Relaxed structures from a DFT study of Ni on Ga's site at the Ga core of the 30° Shockley partial in GaP (F-43m)

They can include metastable forms and reference structures, such as a clean host or a free molecule. Learned potentials proposed many of the starting structures, and made any amorphous part.

The defect in the dipole's cell (Ga287NiP288, charge +3), relaxed in r2SCAN:
576
Lattice="20.6184 -18.908 0.9328 19.5518 18.908 -0.8187 0 0 15.4207" pbc="T T T"
P 12.013 9.045 -0.337
Ga 27.621 9.819 -0.268
P 16.53 5.901 -0.167
Ga 25.424 6.691 -0.172
P 18.735 9.039 -0.157
P 25.406 9.039 -0.19
Ga 14.252 9.837 -0.236
P 14.271 12.218 -0.232
Ga 16.595 3.543 -0.096
Ga 23.269 3.54 -0.056
P 23.216 5.894 -0.123
Ga 18.759 6.68 -0.132
Ga 20.962 9.82 -0.148
P 20.965 12.179 -0.126
Ga 16.52 12.98 -0.149
Ga 23.187 12.962 -0.148
P 16.574 15.348 -0.085
P 23.21 15.32 -0.085
P 21.063 2.745 -0.039
Ga 18.825 16.14 -0.047
P 12.474 -0.444 0.146
P 18.975 -0.397 0.087
P 25.651 -0.399 0.115
Ga 14.629 0.397 0.065
Ga 21.187 0.39 0.084
P 16.888 -3.542 0.211
P 23.602 -3.541 0.229
Ga 19.105 -2.754 0.188
Ga 12.495 -2.809 0.279
Ga 25.828 -2.755 0.273
P 28.167 -6.673 0.406
Ga 10.316 -6.06 0.448
P 30.423 -3.456 0.419
Ga 30.401 -5.863 0.496
P 10.348 -3.747 0.454
P 8.073 -6.748 0.571
Ga 5.864 -2.794 0.682
Ga 32.693 -2.76 0.759
P 5.905 -0.416 0.816
Ga 3.758 0.424 0.913
P 32.94 -0.386 1.028
P 39.592 -0.396 1.021
Ga 37.383 0.413 1.053
P 4.061 2.771 1.143
Ga 6.333 3.539 1.215
P 6.385 5.902 1.32
Ga 33.207 3.648 1.382
Ga 30.957 0.636 1.504
P 33.209 5.977 1.453
Ga 8.639 6.653 1.506
P 9.214 -0.606 1.614
P 10.986 2.695 1.629
P 30.982 2.916 1.598
Ga 28.762 6.702 1.622
P 28.753 9.05 1.635
Ga 10.89 9.845 1.567
Ga 13.213 3.529 1.742
P 13.16 5.893 1.666
Ga 15.395 6.684 1.741
P 15.378 9.052 1.707
Ga 24.294 9.818 1.746
Ga 26.574 3.575 1.816
P 19.88 5.893 1.806
P 26.552 5.92 1.752
Ga 22.099 6.679 1.803
P 22.075 9.035 1.779
Ga 17.615 9.827 1.763
P 17.629 12.192 1.781
P 24.293 12.172 1.763
Ga 19.863 12.974 1.806
P 17.723 2.75 1.858
P 24.392 2.752 1.882
Ga 19.942 3.536 1.875
P 19.911 15.337 1.873
Ga 22.142 16.133 1.866
P 15.657 -0.399 2.046
P 22.33 -0.401 2.024
P 28.979 -0.384 2.041
Ga 11.305 0.371 1.998
Ga 17.867 0.396 2.014
Ga 24.529 0.4 2.021
P 18.005 -16.135 2.084
Ga 20.241 -15.337 2.064
P 20.24 -3.539 2.124
Ga 15.781 -2.757 2.141
Ga 22.461 -2.758 2.138
P 20.297 -12.978 2.15
Ga 15.882 -12.163 2.201
Ga 22.533 -12.194 2.169
P 15.873 -9.816 2.235
P 22.552 -9.831 2.203
Ga 18.097 -9.034 2.198
P 18.072 -6.679 2.189
P 24.782 -6.687 2.235
Ga 20.295 -5.897 2.181
P 13.576 -3.563 2.223
P 26.987 -3.534 2.235
Ga 24.789 -9.054 2.254
Ga 13.615 -5.921 2.26
Ga 27.018 -5.907 2.311
Ga 9.191 -2.894 2.305
Ga 29.226 -2.752 2.296
P 29.277 -9.87 2.401
Ga 11.42 -9.076 2.363
P 11.407 -6.73 2.394
P 31.527 -6.674 2.455
Ga 6.958 -5.967 2.511
Ga 33.777 -5.921 2.63
P 6.976 -3.616 2.556
Ga 7.213 0.387 2.624
P 33.825 -3.545 2.691
Ga 36.09 -2.774 2.785
P 2.715 -0.405 2.838
Ga 0.516 0.409 2.877
P 36.258 -0.401 2.97
Ga 34.093 0.465 2.999
P 7.5 2.706 3.131
P 34.25 2.808 3.285
Ga 32.108 6.733 3.41
Ga 9.78 3.439 3.482
P 9.773 5.831 3.465
P 29.883 5.974 3.549
P 12.011 9.041 3.52
Ga 29.845 3.65 3.558
Ga 12.01 6.657 3.569
Ga 14.252 9.825 3.626
Ga 27.635 9.822 3.581
P 14.273 12.199 3.637
P 14.349 2.743 3.712
P 27.697 2.786 3.748
P 16.522 5.897 3.687
P 23.225 5.897 3.732
Ga 18.754 6.679 3.722
Ga 25.435 6.695 3.686
P 18.734 9.04 3.695
P 25.415 9.045 3.664
Ga 20.962 9.824 3.706
P 20.975 12.186 3.725
Ga 16.518 12.972 3.71
Ga 23.201 12.973 3.704
P 21.073 2.748 3.816
Ga 16.583 3.535 3.762
Ga 23.278 3.543 3.802
P 16.569 15.34 3.778
P 23.253 15.337 3.764
Ga 18.814 16.133 3.811
P 19.013 -0.398 3.938
Ga 14.477 0.392 3.942
Ga 21.216 0.394 3.939
Ga 27.835 0.448 3.945
P 21.331 -16.135 3.986
Ga 16.931 -15.32 4.031
Ga 23.575 -15.341 4.008
Ga 19.119 -2.755 4.043
P 12.233 -0.42 4.042
P 25.664 -0.405 3.971
P 16.968 -12.966 4.115
P 23.64 -12.981 4.099
Ga 19.197 -12.181 4.087
P 19.204 -9.823 4.123
Ga 21.434 -9.042 4.128
P 21.417 -6.682 4.117
Ga 16.958 -5.901 4.119
Ga 23.647 -5.907 4.148
P 16.906 -3.545 4.065
P 23.599 -3.544 4.087
Ga 12.442 -2.773 4.138
Ga 25.827 -2.767 4.132
Ga 25.884 -12.207 4.17
P 25.913 -9.838 4.194
Ga 14.765 -9.044 4.177
P 14.742 -6.694 4.173
P 12.548 -9.842 4.26
Ga 28.155 -9.064 4.304
P 28.163 -6.681 4.263
Ga 10.262 -5.904 4.311
P 10.224 -3.515 4.323
P 30.42 -3.478 4.284
P 8.067 -6.732 4.423
Ga 30.403 -5.878 4.356
Ga 5.936 -2.795 4.529
Ga 32.694 -2.774 4.618
P 6.181 -0.427 4.624
Ga 3.935 0.396 4.73
P 32.942 -0.393 4.903
P 39.556 -0.403 4.889
Ga 37.364 0.417 4.931
P 4.09 2.758 4.986
Ga 6.349 3.527 5.054
P 6.394 5.895 5.164
Ga 33.216 3.651 5.255
P 33.213 5.981 5.322
Ga 30.974 0.638 5.435
Ga 8.643 6.653 5.354
Ga 10.891 9.845 5.424
P 10.944 2.67 5.509
P 30.992 2.918 5.479
P 13.148 5.876 5.526
Ga 28.761 6.718 5.504
P 28.752 9.06 5.497
Ga 13.192 3.505 5.607
P 26.556 5.915 5.609
Ga 15.388 6.671 5.599
P 15.377 9.04 5.566
P 22.074 9.034 5.631
Ga 17.615 9.819 5.618
Ga 24.292 9.816 5.599
P 17.633 12.184 5.634
P 24.287 12.168 5.621
P 24.399 2.748 5.738
P 17.726 2.752 5.707
Ga 19.943 3.538 5.726
Ga 26.585 3.568 5.681
P 19.88 5.895 5.658
Ga 22.099 6.679 5.654
Ga 19.867 12.971 5.657
P 19.92 15.334 5.719
Ga 22.151 16.137 5.706
P 15.675 -0.403 5.843
Ga 17.878 0.397 5.834
P 18 -16.131 5.944
Ga 20.236 -15.332 5.922
P 22.338 -0.4 5.887
P 28.992 -0.388 5.915
Ga 24.544 0.396 5.888
P 20.295 -12.974 6.007
Ga 22.529 -12.188 6.026
P 18.071 -6.677 6.05
Ga 20.295 -5.897 6.039
P 13.579 -3.566 6.045
P 20.239 -3.538 5.985
Ga 15.783 -2.76 5.98
Ga 22.46 -2.759 5.996
Ga 11.178 0.361 6.047
Ga 15.885 -12.16 6.062
P 15.874 -9.813 6.098
P 22.551 -9.827 6.059
Ga 24.788 -9.053 6.111
Ga 18.098 -9.032 6.057
P 24.782 -6.686 6.091
Ga 13.62 -5.921 6.101
P 26.988 -3.536 6.094
Ga 11.422 -9.074 6.189
P 11.41 -6.731 6.187
Ga 27.018 -5.91 6.167
Ga 29.229 -2.761 6.162
P 29.278 -9.872 6.255
P 31.526 -6.675 6.317
Ga 6.954 -5.981 6.376
P 6.952 -3.633 6.449
Ga 9.159 -2.892 6.372
Ga 33.776 -5.919 6.49
P 33.822 -3.541 6.556
Ga 36.088 -2.772 6.645
P 2.757 -0.4 6.627
Ga 0.559 0.411 6.681
Ga 7.083 0.405 6.676
P 36.24 -0.398 6.844
Ga 34.061 0.468 6.914
P 7.462 2.734 7.007
P 9.156 -0.6 7.058
P 34.247 2.81 7.159
P 9.765 5.844 7.323
Ga 32.101 6.749 7.276
Ga 9.757 3.46 7.351
P 29.888 5.956 7.419
Ga 12.007 6.661 7.426
P 12.012 9.044 7.376
Ga 27.625 9.814 7.441
Ga 29.869 3.616 7.466
P 16.529 5.901 7.543
Ga 25.427 6.691 7.538
P 25.408 9.038 7.518
Ga 14.254 9.826 7.482
P 14.278 12.201 7.493
P 14.372 2.742 7.566
P 27.705 2.782 7.612
Ga 16.594 3.544 7.614
P 23.218 5.894 7.585
Ga 18.758 6.68 7.577
P 18.735 9.04 7.551
Ga 20.961 9.821 7.561
P 20.965 12.18 7.582
Ga 16.526 12.97 7.562
Ga 23.187 12.962 7.56
P 16.588 15.335 7.624
P 23.209 15.321 7.623
P 21.065 2.746 7.668
Ga 23.27 3.539 7.653
Ga 18.835 16.136 7.661
P 21.344 -16.135 7.83
P 18.979 -0.395 7.794
P 25.689 -0.399 7.834
Ga 14.628 0.397 7.775
Ga 21.193 0.391 7.791
Ga 27.876 0.449 7.835
Ga 16.929 -15.321 7.894
Ga 23.587 -15.342 7.85
P 23.646 -12.981 7.946
Ga 19.198 -12.181 7.945
P 16.89 -3.538 7.922
P 23.601 -3.542 7.942
Ga 19.107 -2.751 7.898
P 12.473 -0.444 7.856
P 16.97 -12.967 7.974
Ga 25.891 -12.214 8.019
P 19.207 -9.824 7.979
P 25.916 -9.842 8.048
Ga 14.756 -9.036 8.035
Ga 21.436 -9.042 7.985
P 14.728 -6.683 8.031
P 21.419 -6.682 7.973
Ga 16.948 -5.896 7.976
Ga 23.649 -5.905 8.004
Ga 12.495 -2.81 7.99
Ga 25.828 -2.761 7.99
P 12.531 -9.814 8.119
P 28.165 -6.68 8.12
Ga 28.158 -9.064 8.159
Ga 10.317 -6.061 8.159
Ga 30.402 -5.865 8.215
P 10.348 -3.748 8.165
P 30.424 -3.465 8.151
P 8.074 -6.753 8.28
Ga 5.864 -2.794 8.389
Ga 32.704 -2.74 8.484
P 5.904 -0.417 8.523
Ga 3.758 0.424 8.618
P 39.638 -0.402 8.721
P 32.92 -0.376 8.816
Ga 37.446 0.412 8.753
P 4.061 2.772 8.851
Ga 6.333 3.539 8.925
P 6.386 5.903 9.031
Ga 33.204 3.643 9.135
P 33.215 5.975 9.177
Ga 8.64 6.655 9.217
P 9.212 -0.605 9.323
P 10.986 2.694 9.339
Ga 10.891 9.849 9.281
P 31 2.888 9.386
P 13.16 5.892 9.377
Ga 28.755 6.716 9.359
P 15.381 9.046 9.423
P 28.749 9.06 9.357
Ga 13.212 3.528 9.452
Ga 26.574 3.574 9.532
P 19.879 5.894 9.515
P 26.549 5.92 9.46
Ga 15.396 6.68 9.454
Ga 22.099 6.679 9.51
P 22.075 9.035 9.487
Ga 17.618 9.824 9.475
Ga 24.293 9.819 9.454
P 17.634 12.188 9.494
P 24.292 12.173 9.472
Ga 19.866 12.972 9.518
P 17.722 2.75 9.566
P 24.391 2.751 9.587
Ga 19.941 3.536 9.583
P 19.915 15.335 9.585
Ga 22.145 16.132 9.577
P 22.331 -0.4 9.729
Ga 11.304 0.371 9.708
Ga 17.867 0.396 9.721
Ga 24.533 0.399 9.73
P 18.021 -16.134 9.793
Ga 20.25 -15.335 9.773
P 20.239 -3.539 9.834
Ga 22.459 -2.757 9.849
P 15.657 -0.399 9.755
P 28.988 -0.372 9.812
P 20.302 -12.976 9.862
Ga 15.884 -12.161 9.918
Ga 22.536 -12.192 9.88
P 15.875 -9.814 9.948
P 22.553 -9.83 9.915
Ga 18.098 -9.033 9.91
P 18.072 -6.678 9.9
P 24.782 -6.686 9.946
Ga 20.296 -5.896 9.892
P 13.576 -3.562 9.935
P 26.982 -3.532 9.949
Ga 15.781 -2.756 9.851
Ga 31.085 0.619 9.908
Ga 24.789 -9.053 9.964
Ga 13.615 -5.919 9.973
Ga 27.016 -5.904 10.02
Ga 9.19 -2.893 10.015
Ga 29.215 -2.735 10.019
P 29.278 -9.868 10.114
Ga 11.419 -9.072 10.08
P 11.406 -6.726 10.107
P 31.529 -6.668 10.174
Ga 6.957 -5.965 10.218
Ga 33.779 -5.915 10.346
P 6.974 -3.614 10.265
Ga 7.21 0.387 10.334
P 33.838 -3.536 10.404
Ga 36.114 -2.783 10.493
P 2.728 -0.406 10.549
Ga 0.535 0.41 10.589
P 36.384 -0.425 10.668
Ga 34.239 0.402 10.675
P 7.499 2.706 10.841
P 34.29 2.769 10.995
Ga 32.097 6.723 11.127
Ga 9.78 3.439 11.192
P 9.774 5.832 11.176
P 12.013 9.041 11.231
Ga 29.861 3.639 11.315
P 29.873 5.972 11.283
Ga 12.011 6.657 11.28
Ga 14.254 9.826 11.338
Ga 27.628 9.835 11.293
P 14.277 12.202 11.347
P 14.35 2.742 11.423
P 16.524 5.894 11.399
P 23.221 5.898 11.44
Ga 18.755 6.678 11.433
Ga 25.429 6.697 11.392
P 18.736 9.039 11.407
P 25.411 9.048 11.373
Ga 20.964 9.824 11.417
P 20.976 12.186 11.437
Ga 16.523 12.969 11.423
Ga 23.202 12.973 11.415
P 21.069 2.748 11.523
P 27.686 2.794 11.452
Ga 16.585 3.533 11.473
Ga 23.273 3.543 11.507
P 16.577 15.334 11.493
P 23.253 15.337 11.478
Ga 18.821 16.131 11.525
P 19.009 -0.399 11.646
Ga 21.211 0.393 11.642
P 21.338 -16.133 11.696
Ga 16.944 -15.322 11.743
Ga 23.58 -15.339 11.718
P 25.644 -0.393 11.686
Ga 14.477 0.392 11.652
Ga 27.821 0.453 11.693
P 16.974 -12.969 11.826
P 23.644 -12.978 11.81
Ga 19.202 -12.18 11.8
P 19.206 -9.823 11.834
Ga 21.436 -9.04 11.839
P 21.418 -6.68 11.828
Ga 16.956 -5.904 11.83
P 16.904 -3.547 11.775
P 23.598 -3.54 11.798
Ga 12.442 -2.772 11.849
Ga 19.116 -2.757 11.753
Ga 25.823 -2.747 11.842
P 12.233 -0.419 11.752
Ga 25.888 -12.202 11.881
P 25.916 -9.832 11.905
Ga 14.762 -9.049 11.889
P 14.74 -6.698 11.885
Ga 23.649 -5.902 11.859
P 12.546 -9.848 11.974
Ga 28.158 -9.056 12.016
P 28.167 -6.669 11.972
Ga 10.261 -5.9 12.022
P 10.223 -3.512 12.034
P 30.421 -3.454 11.994
P 8.062 -6.723 12.135
Ga 30.402 -5.857 12.071
Ga 5.935 -2.794 12.241
Ga 32.678 -2.687 12.283
P 6.18 -0.426 12.337
Ga 3.934 0.397 12.447
P 32.907 -0.248 12.479
P 39.589 -0.407 12.607
Ga 37.408 0.416 12.647
Ni 30.912 0.503 12.669
P 4.09 2.759 12.699
Ga 6.35 3.528 12.766
Ga 33.152 3.55 12.94
P 6.396 5.897 12.874
P 33.183 5.912 13.023
P 30.962 2.651 13.137
Ga 8.645 6.655 13.065
Ga 10.894 9.85 13.133
P 10.945 2.67 13.219
P 13.149 5.876 13.236
Ga 28.746 6.735 13.209
P 28.745 9.073 13.208
Ga 13.194 3.505 13.317
P 26.546 5.922 13.318
Ga 15.389 6.671 13.31
P 15.379 9.04 13.277
P 22.073 9.033 13.343
Ga 17.617 9.82 13.331
Ga 24.291 9.816 13.31
P 17.634 12.185 13.35
P 24.286 12.168 13.333
P 17.726 2.75 13.419
P 24.387 2.752 13.447
Ga 19.943 3.536 13.436
Ga 26.573 3.573 13.376
P 19.881 5.893 13.37
Ga 22.099 6.678 13.365
Ga 19.868 12.971 13.371
P 19.919 15.334 13.436
Ga 22.15 16.137 13.421
Ga 17.878 0.395 13.545
Ga 20.247 -15.329 13.635
P 15.675 -0.404 13.553
P 22.316 -0.403 13.596
P 29.072 -0.214 13.615
Ga 24.515 0.398 13.588
P 18.018 -16.13 13.655
P 20.303 -12.971 13.718
Ga 22.537 -12.181 13.736
Ga 20.29 -5.904 13.75
P 20.234 -3.544 13.695
Ga 15.782 -2.761 13.69
Ga 22.455 -2.761 13.705
Ga 15.863 -12.197 13.769
P 15.861 -9.839 13.806
P 22.559 -9.818 13.77
Ga 18.089 -9.047 13.767
Ga 24.798 -9.038 13.821
P 18.065 -6.688 13.76
P 24.797 -6.664 13.801
Ga 13.619 -5.923 13.811
P 13.578 -3.567 13.756
P 27.017 -3.479 13.798
Ga 11.179 0.362 13.758
Ga 11.418 -9.074 13.898
P 11.409 -6.73 13.897
Ga 27.039 -5.873 13.875
Ga 29.264 -2.64 13.856
P 29.281 -9.867 13.965
P 31.529 -6.667 14.022
Ga 6.951 -5.976 14.089
Ga 9.159 -2.89 14.084
Ga 33.77 -5.888 14.18
P 6.951 -3.629 14.161
P 33.811 -3.492 14.23
Ga 36.087 -2.757 14.347
P 2.754 -0.4 14.349
Ga 0.553 0.41 14.411
Ga 7.082 0.405 14.389
P 36.227 -0.387 14.526
Ga 34.032 0.467 14.51
P 7.463 2.734 14.718
P 9.157 -0.599 14.77
P 34.249 2.798 14.85
Ga 29.87 3.573 15.045
P 9.766 5.845 15.032
Ga 32.092 6.731 14.965
Ga 9.758 3.46 15.061
P 29.883 5.928 15.09
Ga 12.009 6.662 15.134
P 14.373 2.742 15.276
P 27.689 2.795 15.315
P 21.344 -16.135 15.547
Ga 27.82 0.452 15.474
Ga 16.927 -15.326 15.594
Ga 23.588 -15.341 15.564
P 16.967 -12.973 15.681
P 23.647 -12.98 15.658
Ga 19.196 -12.183 15.653
Ga 25.893 -12.212 15.729
P 19.206 -9.826 15.689
Ga 14.751 -9.046 15.741
Ga 21.436 -9.042 15.694
P 14.726 -6.691 15.74
P 21.42 -6.682 15.682
Ga 16.946 -5.9 15.685
Ga 23.65 -5.903 15.713
P 12.528 -9.827 15.821
P 25.917 -9.839 15.758
Ga 28.158 -9.061 15.867
